DFT results

* monoclinic KY3Ag2Se6 [C2/m]: hybrid DFT (HSE06) theoretical E_gap 2.47 eV